Simulation summary

gaseous CoCp2, name: bis(cyclopentadienyl)cobalt by PBE0-D3(BJ)//ωB97X-D3(BJ) (remark: the double hybrid and the other functionals disagree; a ground state's spin is unsure) -> vertical ionization energy 5.68 eV, adiabatic ionization energy 5.49 eV
YRhSn (P-62m), crystal structure from r2SCAN by r2SCAN + SOC -> ballistic conductance per area (across the (0001) plane) 0.473 ×10¹⁵ S/m², ballistic conductance per area (across the (10-10) plane) 0.285 ×10¹⁵ S/m², ballistic conductance per area (across the (11-20) plane) 0.290 ×10¹⁵ S/m², ballistic conductance per area (across the (10-11) plane) 0.434 ×10¹⁵ S/m²
1/2[1 -1 1] APB on the (3 1 0) plane of CsCl-type NiAl by PBEsol + Landauer transport (remark: the same calculation in r2SCAN missed its lab check on pure metals' clean boundaries) -> specific resistance 0.289 fΩ m², mean electron reflection probability 22.5 %, Landauer conductance per area 0.7793 ×10¹⁵ S/m²
dehydrated amorphous SiO2 with strained, exposed Si sites and 1.4 free OH/nm², O atom (bonded to H and C; donating an H bond to O) of intact adsorbed acetic acid, θ = 0.69 nm⁻² by r2SCAN ΔSCF on r2SCAN+rVV10 geometries (remark: not checked against measurements; one small patch, and a learned potential made the glass; the surface is metastable, as it has a lower form; at best metastable, as a reacted form is lower) -> core-level O 1s binding-energy shift (relative to O bonded to H and C in gaseous AcOH) 0.21 eV, initial-state part of the O 1s shift (relative to O bonded to H and C in gaseous AcOH) 1.54 eV, final-state (screening) part of the O 1s shift (relative to O bonded to H and C in gaseous AcOH) -1.33 eV
amorphous InGaZnO4 of low density (4.75 g/cm³), O atom (bonded to 2 Ga and 1 Zn at 1.81 to 1.96 Å) (the higher in coupling of 2 such), defect-free, quenched sample 5 by LAK on r2SCAN geometries (remark: such values missed their lab check; a learned potential made the glass) -> quadrupole coupling C_Q of ¹⁷O 4.59 MHz
gas-phase reaction SiMe3(NEt2) + NH3 → SiMe3(NH2) + HNEt2 by ωB97M(2)//PBE0-D3(BJ) (remark: not checked against measurements) -> reaction enthalpy at 298 K -2.8 kJ/mol
isolated slab with 8 metal-atom layers built from bulk non-polar Pbcn HfO2 in the (101) orientation, indexing cell 4.9 Å × 5.7 Å × 5.2 Å, H2O uptake of 3 per 41 Å² per side by one-shot HSE06 on r2SCAN+rVV10 orbitals and geometries (remark: not checked against measurements; sensitive to the arrangement of H; the k-mesh can miss a band edge) -> ionisation energy (mean of both faces) 7.54 eV, electron affinity (mean of both faces) 0.99 eV, calculated band gap (counting any surface states) 6.5 eV
pair of neutral Cu and Br atoms in vacuum, lowest-lying state found, unrestricted orbitals by scalar-relativistic r2SCAN -> expectation value of S² (1.2 Å apart) 0.00, expectation value of S² (1.3 Å apart) 0.00, expectation value of S² (1.4 Å apart) 0.00, expectation value of S² (1.5 Å apart) 0.00, expectation value of S² (1.6 Å apart) 0.00, expectation value of S² (1.8 Å apart) 0.00
bare W(110) slab, reaction HfCp(NMe2)3 → C11H22HfN3* + H* (by C-H scission; HfCp(NMe2)3 = (cyclopentadienyl)tris(dimethylamido)hafnium) at a full inhibitor layer of isopropanol (bound by iPrOH → C3H7O* + ½ H2; 4.0 per nm²), less one molecule per cell,, surface cell area 1.48 nm², p = 10 Pa by transition-state theory on optB88-vdW//r2SCAN+rVV10 (remark: not checked against measurements; a structure isn't fully relaxed; an unconfirmed saddle; with estimated vibrations) -> log10 of the reverse rate constant in s⁻¹ (250 °C) 7.9
CH3C(O)O on the (211) surface of rhodium by RPBE//rev-vdW-DF2 (remark: the same calculation in rev-vdW-DF2 missed its lab check) -> formation energy (against CH4(g), H2O(g) and H2(g)) 1.93 eV
amorphous gallium zinc oxide (Ga:Zn = 1:1 in atomic ratio) with interstitial hydrogen, number of atoms: 162, sample index: 2, Fermi level: CBM, reference: ½H2 by DFT-r2SCAN (remark: a learned potential made the glass; not checked against measurements) -> formation energy at the most stable site (charge -1, counting only the hydride at -1) -0.01 eV
GeAsSe (Pnna), Cl_Se by DFT-HSE06 (remark: a charge may not be stable; this method missed its lab check on levels) -> emission width at 300 K (hole capture at charge 0) 0.43 eV
amorphous In-Ga-Zn oxide (In:Ga:Zn = 2:1:1), In atom (bonded to 4 O at 2.01 to 2.12 Å), defect-free, quenched sample 7 by DFT-r2SCAN (remark: such values missed their lab check, which had only other elements; a learned potential made the glass) -> quadrupole coupling C_Q of ¹¹⁵In -260 MHz, field-gradient asymmetry η 0.87
gas-phase dissociative electron attachment e⁻ + Ti(NEtMe)2 → Ti(NEtMe)⁻ + NEtMe by ωB97M-V//ωB97X-D3(BJ) (remark: not checked against measurements) -> thermochemical threshold energy at 0 K 2.73 eV
gaseous AlH2(SiH3) by PBE0-D3(BJ) -> dipole moment 0.22 D, HOMO energy -7.61 eV, calculated HOMO-LUMO gap 5.49 eV, zero-point energy 96.1 kJ/mol, standard entropy at 298 K 303 J/(mol K), harmonic wavenumber of the strongest infrared band 763 cm-1
unmodified copper (111), ordered monolayer of the alkyne C14H26 (R-C≡CH → RCC* + ½ H2, R = dodecyl) by BEEF-vdW on rev-vdW-DF2 geometries (remark: this kind of calculation missed its lab check) -> packing density with the lowest energy per molecule (out of 3.64, 4.55 and 5.21) 4.55 molecules/nm²
La-substituted polar orthorhombic HfO2 with La on 6.25% of cation sites and 1.56% of the O sites vacant to compensate it, fully relaxed, single Hf30La2O63 SQS by r2SCAN+rVV10 -> effective coordination number of La 6.5, mean bond length of La 2.388 Å, effective coordination number of Hf 6.6, mean bond length of Hf 2.130 Å, effective coordination number of O 3.3, mean bond length of O 2.134 Å
dissociative ionization of gas-phase CHFClBr by electron impact to give CFClBr⁺ + H + 2e⁻ by CCSD(T)//ωB97X-D3(BJ) -> thermochemical threshold energy at 0 K 12.23 eV
Al3Ti (I4/mmm), titanium-on-aluminum-site plus aluminum monovacancy pair, D0₂₂ phase by RPBE (remark: the same calculation in r2SCAN missed its lab check on diffusion in compounds; its lowest form is Ti vacancy plus 2 × Ti on Al's site; uses lower magnetic states in which it wasn't relaxed) -> effective formation energy (stoichiometric crystal at 300 °C) 2.97 eV
the gas-phase reaction Si(NMe2)4 + HF → SiF(NMe2)3 + HNMe2 by transition-state theory on CCSD(T)//PBE0-D3(BJ) (remark: not checked against measurements; the barrier from the reactants' complex may be much higher) -> log10 of the rate per molecule in s⁻¹ under 100 Pa of the co-reactant (200 °C) -1.9, log10 of the rate per molecule in s⁻¹ under 100 Pa of the co-reactant (300 °C) -1.2, log10 of the rate per molecule in s⁻¹ under 100 Pa of the co-reactant (400 °C) -0.6
a 5-atom Ru cluster on TiN(111), with a full layer of NH in the places of the next N, unreacted with the surface by RPBE (remark: the same calculation in r2SCAN+rVV10 missed its lab check; a much lower form may have been missed; rests on an intact structure that is metastable against reacting with the surface; an idealized termination) -> energy of the heaped or upright form less the flat-lying form -4.30 eV
gas-phase dissociative electron attachment e⁻ + GaMe2Ph → GaMe2⁻ + Ph by ωB97M-V//ωB97X-D3(BJ) (remark: not checked against measurements) -> thermochemical threshold energy at 0 K 2.77 eV
the gas-phase dissociative ionization e⁻ + BCl3(AsH3) → BCl3⁺ + AsH3 + 2 e⁻ by CCSD(T)//ωB97X-D3(BJ) (remark: not checked against measurements) -> thermochemical threshold energy at 0 K 11.47 eV
tetragonal P42/nmc HfO2 with Nd substituting 6.25% of the cation sites and charge-compensating vacancies on 1.56% of the O sites, epitaxial constraint: polar phase (111), biaxial strain -2%, orientation of lowest energy for this phase, 1 SQS, Hf30Nd2O63 by r2SCAN+rVV10 (remark: the tetragonal cell is distorted, and is tetragonal only on average) -> volume per cation site 33.22 Å³, mean in-plane stress (positive if tensile) -3.4 GPa
reactant complex of the gas-phase reaction Ru(C2H5)Cp(CO)2 + SiCl(OSiH3)3 → RuCpCl(CO)2 + Si(OSiH3)3(CH2CH3), singlet; second reactant: a molecular model of a chloride; surface modeled: silica by ωB97M-V//ωB97X-D3(BJ) (remark: not checked against measurements) -> enthalpy at 298 K relative to the separated reactants -23.5 kJ/mol
aqueous conversion of [Mn(C6H5O7)(H2O)4]⁻ (octahedral, sextet, ligand bound by 2 carboxyl O, protonated at alcohol O) to [Mn(C6H5O7)(H2O)2]⁻ (trigonal bipyramidal, sextet, ligand bound by 1 alcohol OH and 2 carboxyl O, protonated at coordinated alcohol O), balanced by liquid water; ligand, in any protonation state: citrate by LC-ωPBE-D3(BJ)/SMD//B3LYP-D4 with no outer waters (remark: not checked against measurements) -> standard Gibbs energy change at 25 °C -18.4 kJ/mol
a-In–Ga–Zn–O with cation ratio In:Ga:Zn = 1:1:2, In atom (bonded to 6 O; 2.80 Å from the defect) at interstitial H (charge +1; as a hydroxyl; nearest metals Zn at 2.3 Å, In at 2.6 Å, In at 2.8 Å, Ga at 2.8 Å and Zn at 3.3 Å) by LAK on r2SCAN geometries (remark: such values missed their lab check, which had only other elements; a learned potential made the glass) -> quadrupole coupling C_Q of ¹¹⁵In 295 MHz
diamond cubic Si (Fd-3m), Rh on Si's site, net spin 1 μB at charge 0 and 0 μB at charge -1 by HSE06 + one-dimensional multiphonon theory (remark: from an extrapolated curve; such values missed their lab check badly, and real capture can be far faster) -> direct multiphonon capture cross-section at 300 K (electron capture at charge 0) 2.3e-15 cm², direct multiphonon capture cross-section at 150 K (electron capture at charge 0) 3.4e-15 cm², direct multiphonon capture cross-section at 450 K (electron capture at charge 0) 1.7e-15 cm², direct multiphonon capture coefficient at 300 K (electron capture at charge 0) 4.8e-08 cm³/s, activation energy of the capture cross-section near 300 K (electron capture at charge 0) -0.02 eV
a-In–Ga–Zn–O with cation ratio In:Ga:Zn = 3:1:2, Zn atom (bonded to 4 O; 3.31 Å from the defect) at an O vacancy holding one H (charge -1; as H on metal; the missing O was bonded to 3 In; nearest metals In at 1.5 Å, In at 2.2 Å, Ga at 2.5 Å, In at 2.7 Å and In at 3.5 Å) by LAK on r2SCAN geometries (remark: such values missed their lab check; a learned potential made the glass; it may ionize in a larger cell; metals trap two of the electrons, and in HSE06 such forms are almost never as stable as charge +1; includes a lasting rearrangement of the glass) -> quadrupole coupling C_Q of ⁶⁷Zn -27.9 MHz
gaseous RuI(CO), name: carbonyliodoruthenium by B2GP-PLYP-D3(BJ)//ωB97X-D3(BJ) (remark: a ground state's spin is unsure) -> electronic energy of the doublet relative to the quartet -0.02 eV
RhAl (CsCl prototype), Σ3 (111)[1-10] symmetric tilt grain boundary, Ti on Rh site, site of lowest segregation energy, one solute atom per 0.61 nm² by DFT-r2SCAN -> shortest Ti-Al distance from the solute 2.79 Å, shortest Ti-Rh distance from the solute 3.10 Å, Hirshfeld magnetic moment of the Ti solute 1.24 μB, Voronoi volume of the Ti solute 17.1 Å³
amorphous gallium zinc oxide (Ga:Zn = 1:5 in atomic ratio) with interstitial oxygen, at a site where it relaxes in charge state 0 to a peroxide ion, with O–Zn bonds of 1.90 and 1.97 Å on one O and 2.07 and 2.08 Å on the other by DFT-HSE06 (remark: a learned potential made the glass; not checked against measurements, and a related check on crystals missed; one site in one model) -> transition level above valence band (0/-2) 1.36 eV